We ran r²SCAN+rVV10 on AcCs3Sb2Te6 (C2/m, No. 12) and found that its nearest neighbours (Sb–Te) is 3.11 Å, its nearest neighbours (Ac–Te) is 3.31 Å and its nearest neighbours (Cs–Te) is 3.71 Å.

When ZnSnBi2 intermetallic (I-42d, No. 122) is calculated with r²SCAN+rVV10, the nearest neighbours (Zn–Bi) is 2.71 Å and the nearest neighbours (Sn–Bi) is 2.92 Å.

When CdZn4Se5 (cadmium zinc selenide) (P3m1, No. 156) is calculated with r²SCAN, the nearest neighbours (Zn–Se) is 2.45 Å and the nearest neighbours (Cd–Se) is 2.59 Å.

When ScRh2Sn intermetallic (P4/mmm, No. 123) is calculated with r²SCAN, the nearest neighbours (Rh–Sn) is 2.79 Å and the nearest neighbours (Sc–Rh) is 2.79 Å.

When C8H12HgN2S2 (C2/c) is calculated with r²SCAN+rVV10, the nearest neighbours (N–H) is 1.02 Å, the nearest neighbours (H–C) is 1.08 Å, the nearest neighbours (C–C) is 1.39 Å, the nearest neighbours (C–S) is 1.77 Å and the nearest neighbours (Hg–S) is 2.42 Å.

We ran r²SCAN on Y4ScMg intermetallic (P4/mmm, No. 123) and found that its nearest neighbours (Y–Mg) is 3.33 Å and its nearest neighbours (Y–Sc) is 3.44 Å.

We ran r²SCAN on FeCuSb2 (iron copper antimonide) (P-3m1, No. 164) and found that its nearest neighbours (Fe–Cu) is 2.59 Å and its nearest neighbours (Fe–Sb) is 2.69 Å.

When Fe21O23 (iron oxide) (P1, No. 1) is calculated with r²SCAN+U, the nearest neighbours (Fe–O) is 1.98 Å.

We ran r²SCAN on CCl2EuN2Sr (Cm, No. 8) and found that its nearest neighbours (C–N) is 1.23 Å, its nearest neighbours (Eu–N) is 2.58 Å, its nearest neighbours (Sr–N) is 2.60 Å and its nearest neighbours (Eu–Cl) is 2.99 Å.

When Ag3C2O8 (P2_1/c, No. 14) is calculated with r²SCAN, the nearest neighbours (C–O) is 1.27 Å and the nearest neighbours (Ag–O) is 2.00 Å.

We ran r²SCAN+U on Sr2UF8 (C2/m) and found that its nearest neighbours (U–F) is 2.19 Å and its nearest neighbours (Sr–F) is 2.40 Å.

When SrMgZn2Ga intermetallic (Imm2, No. 44) is calculated with r²SCAN, the nearest neighbours (Zn–Ga) is 2.54 Å, the nearest neighbours (Mg–Ga) is 2.69 Å and the nearest neighbours (Sr–Zn) is 3.37 Å.

We ran r²SCAN on MgCoIn5 (P4/mmm) and found that its nearest neighbours (Co–In) is 2.69 Å and its nearest neighbours (Mg–In) is 3.18 Å.

When FeNi4Ir2 intermetallic (C2/m, No. 12) is calculated with r²SCAN, the nearest neighbours (Ni–Ni) is 2.48 Å, the nearest neighbours (Ni–Ir) is 2.50 Å and the nearest neighbours (Fe–Ir) is 2.58 Å.

We ran r²SCAN on SrLa2Fe6Si6 (I4/mmm) and found that its nearest neighbours (Fe–Si) is 2.36 Å, its nearest neighbours (La–Si) is 3.18 Å and its nearest neighbours (Sr–Si) is 3.26 Å.

We ran r²SCAN on Mg6PdPt intermetallic (R-3m, No. 166) and found that its nearest neighbours (Mg–Mg) is 2.81 Å, its nearest neighbours (Mg–Pt) is 2.83 Å and its nearest neighbours (Mg–Pd) is 2.84 Å.

When Mn2CoInN (manganese cobalt indium nitride) (P4/mmm, No. 123) is calculated with r²SCAN, the nearest neighbours (Mn–N) is 1.99 Å, the nearest neighbours (Co–N) is 2.01 Å and the nearest neighbours (Co–In) is 2.82 Å.

We ran r²SCAN+rVV10 on K2DyTmS4 (potassium dysprosium thulium sulfide) (P2/m, No. 10) and found that its nearest neighbours (Tm–S) is 2.72 Å, its nearest neighbours (Dy–S) is 2.74 Å and its nearest neighbours (K–S) is 3.14 Å.

We ran r²SCAN on Gd2HfO5 (Pnma) and found that its nearest neighbours (Hf–O) is 1.94 Å and its nearest neighbours (Gd–O) is 2.33 Å.

When Ti3As (titanium arsenide) (I-4, No. 82) is calculated with r²SCAN, the nearest neighbours (Ti–As) is 2.56 Å.

We ran r²SCAN on YMgAu4Al2 intermetallic (R-3m, No. 166) and found that its nearest neighbours (Au–Al) is 2.68 Å, its nearest neighbours (Mg–Au) is 2.71 Å and its nearest neighbours (Y–Au) is 3.02 Å.

When KGdCl4 (potassium gadolinium chloride) (P-1, No. 2) is calculated with r²SCAN+rVV10, the nearest neighbours (Gd–Cl) is 2.63 Å and the nearest neighbours (K–Cl) is 3.11 Å.

When CsHgZnCl5 (C2/c) is calculated with r²SCAN+rVV10, the nearest neighbours (Zn–Cl) is 2.27 Å, the nearest neighbours (Hg–Cl) is 2.48 Å and the nearest neighbours (Cs–Cl) is 3.34 Å.

We ran r²SCAN+U on CsO8P2Pu (P-3, No. 147) and found that its nearest neighbours (P–O) is 1.48 Å, its nearest neighbours (Pu–O) is 2.14 Å and its nearest neighbours (Cs–O) is 3.20 Å.

We ran r²SCAN+rVV10 on KVPS5 (C2/m) and found that its nearest neighbours (P–S) is 1.99 Å, its nearest neighbours (V–S) is 2.22 Å and its nearest neighbours (K–S) is 3.18 Å.

When C10H11FINO2 (P-1, No. 2) is calculated with r²SCAN+rVV10, the nearest neighbours (C–I) is 2.10 Å.

When Ta12W intermetallic (R-3m, No. 166) is calculated with r²SCAN, the nearest neighbours (Ta–Ta) is 2.55 Å and the nearest neighbours (Ta–W) is 2.67 Å.

We ran r²SCAN+rVV10 on KAuI4 (potassium gold iodide) (P2_1/c, No. 14) and found that its nearest neighbours (Au–I) is 2.65 Å and its nearest neighbours (K–I) is 3.54 Å.

We ran r²SCAN on FNZr (R-3m, No. 166) and found that its nearest neighbours (Zr–N) is 2.14 Å and its nearest neighbours (Zr–F) is 2.41 Å.

We ran r²SCAN+rVV10 on BaMgCdBi2 (P3m1) and found that its nearest neighbours (Cd–Bi) is 2.97 Å, its nearest neighbours (Mg–Bi) is 2.97 Å and its nearest neighbours (Ba–Bi) is 3.53 Å.

We ran r²SCAN on AgTeSe2 (I4mm) and found that its nearest neighbours (Te–Se) is 2.64 Å and its nearest neighbours (Ag–Se) is 2.82 Å.

When Ba2MgSnS5 (barium magnesium tin sulfide) (Cmc2_1, No. 36) is calculated with r²SCAN+rVV10, the nearest neighbours (Sn–S) is 2.37 Å, the nearest neighbours (Mg–S) is 2.43 Å and the nearest neighbours (Ba–S) is 3.05 Å.